1. Ba2ZrSnO6 in No. 123, at 8 GPa, starting from the Amm2 structure: MACE-MPA-0 (machine-learned potential) enthalpy relative to the P4/mmm structure 0.000 meV/atom
2. Pb2ZrTiO6 in No. 99, under an applied pressure of 2.5 GPa: GGA-PBEsol enthalpy relative to the P4/mmm structure -32.47 meV/atom